DFT results

UNI (space group P4/nmm); r2SCAN+rVV10; crystallographic density Dx: 8.74 g cm⁻³
Zr2TiRu5B2 (space group P4/mbm); r²SCAN; interband ε2 averaged over 800–2500 nm: 24
LuPtP (space group P-6m2); r²SCAN; interband contribution to ε2 at 0.5 eV: 17; interband contribution to ε2 at 0.75 eV: 23; interband contribution to ε2 at 1 eV: 13; interband contribution to ε2 at 1.25 eV: 4.3; interband contribution to ε2 at 1.5 eV: 10; interband contribution to ε2 at 2 eV: 14
NiRh3Zn4 (space group P4/mmm); r²SCAN; mean atomic volume: 12.9 Å3/atom
monoclinic Ac1 K2 O12 Pu3 (space group C2/m, no. 12); r2SCAN+U; number of 3p electrons per potassium atom in filled states: 6.0; centroid of the occupied K 3p PDOS (E_VBM = 0): -12.59 eV; number of 6d electrons per actinium atom in filled states: 0.9; centroid of the occupied Ac 6d PDOS (E_VBM = 0): -3.34 eV; number of 5f electrons per actinium atom in filled states: 0.4; centroid of the occupied Ac 5f PDOS (E_VBM = 0): -2.45 eV
tetragonal In8 Mg4 Sr1 (space group I4/mmm, no. 139); r²SCAN; plasma energy: 6.05 eV; RMS Fermi velocity: 9.76 ×10⁵ m/s; figure of merit ρ0λ: 13.8 ×10⁻¹⁶ Ω m²; ħω_p,min: 6.01 eV; maximum plasma frequency: 6.07 eV; ρλ along the most favorable axis: 13.3 ×10⁻¹⁶ Ω m²
tetragonal In1 Mg2 Pd2 (space group P4/mbm, no. 127); r²SCAN; ε1 at 633 nm: -15; ε″(633 nm): 11
monoclinic Cr2 Te4 Ti1 (space group Cm, no. 8); r²SCAN; principal EFG component Vzz at the Ti site: -2.45 ×10²¹ V/m²; (Vxx − Vyy)/Vzz at the Ti site: 0.52; unsigned quadrupole coupling constant (QCC) of Ti: 14.6 MHz; highest Ti NQR frequency: 3.05 MHz
triclinic Cr1 Na2 Pa2 Se6 (space group P1̄, no. 2); r2SCAN+rVV10; nearest-neighbour Cr–Se distance: 2.63 Å; nearest-neighbour Pa–Se distance: 2.83 Å; nearest-neighbour Na–Se distance: 2.96 Å
orthorhombic Pt6 Rh5 W1 (space group Immm, no. 71); r²SCAN; mean atomic volume: 14.6 Å3/atom
ScH3 (space group Fm-3m); r²SCAN; L* value: 76; CIELAB red-green coordinate a*: 0.00; CIE 1976 b* coordinate: 2; CIELAB chroma C*: 2
trigonal Al1 Ge1 V1 (space group P3₂12, no. 153); r²SCAN; calculated bandgap: 0.00 eV
hexagonal FeF₃ (ferric fluoride) (space group P6/mmm, no. 191); HSE06; calculated bandgap: 5.04 eV
monoclinic Au2 Mn2 Pd3 (space group C2/m, no. 12); r²SCAN; N(EF) with SOC: 0.39 per eV per atom
Y8GeP3Te4 (space group R-3m); r2SCAN+rVV10; heat of formation: -1.73 eV per atom
tetragonal Pd4 Sc5 Y1 (space group P4/mmm, no. 123); r²SCAN; mean atomic volume: 20.1 Å3/atom
LaYPd5Si2 (space group P4/mmm); r²SCAN; number of 5d electrons per lanthanum atom in filled states: 2.2; occupied La 5d band center relative to the Fermi level: -3.17 eV; number of 4f electrons per lanthanum atom in filled states: 0.2; occupied La 4f band center relative to the Fermi level: -2.91 eV; number of 4d electrons per yttrium atom in filled states: 1.9; occupied Y 4d band center relative to the Fermi level: -2.83 eV
rhombohedral Ca1 Cd1 O8 Tl4 (space group R3m, no. 160); r²SCAN; Fermi-level DOS projected onto Tl 6s orbitals (per eV per Tl atom): 0.001; Fermi-level DOS projected onto Tl 6p orbitals (per eV per Tl atom): 0.001; Fermi-level DOS projected onto Ca 3d orbitals (per eV per Ca atom): 0.006; Fermi-level DOS projected onto Cd 4d orbitals (per eV per Cd atom): 0.048; Fermi-level DOS projected onto O 2p orbitals (per eV per O atom): 0.079
cubic SiO₂ (silicon(IV) oxide) (space group P2₁3, no. 198); HSE06; calculated bandgap: 7.58 eV [observed: SiO2 (quartz, P3121): band gap = 9.3 eV (single crystal, 298 K, indirect)]
tetragonal Bi2 O4 Po1 Se1 (space group P4/mmm, no. 123); r2SCAN shifted to the HSE06 gap; refractive index n (λ → ∞): 3.07; optical dielectric constant: 9.43; refractive index at 589 nm: 3.69; Δn (long-wavelength limit): 0.217; Δn(589 nm): 0.601; absorption threshold for vertical transitions at α = 1 μm⁻¹: 2.12 eV
KAg2SbS3 (space group P-1); r²SCAN; modulus of rigidity: 10.9 GPa; Young's modulus: 28.9 GPa; Poisson's ratio: 0.32; crystallographic density Dx: 4.47 g cm⁻³; inverse volume compressibility: 26.3 GPa; universal anisotropy index (5G_V/GR + KV/KR − 6): 0.77
triclinic C1 Fe1 O5 (space group P1, no. 1); HSE06; calculated bandgap: 2.96 eV
NaTlCdCl6 (space group P-31c); r2SCAN+rVV10; electron effective mass: 0.90 m₀
trigonal Eu3 N8 O6 P6 (space group P3̄, no. 147); r²SCAN; effective mass of conduction electrons within the a–b plane: 1.0 m₀; effective electron mass in the c direction: 0.77 m₀